[GGA-PBEsol] wurtzite MnTe, (11-20)-oriented surface, 6.6 Å thick film (remark: not the ground state; doubtful): density of states N(E) averaged over approximately E_F ± 0.2 eV = 0.419 states/eV per atom, spin polarization P close to the Fermi level = -57.80 %
[HSE] Au3SrSi2 [C2/m, #12], (100)-oriented surface, 21.9 Å thick film (remark: doubtful): E_vac − E_F = 3.65 eV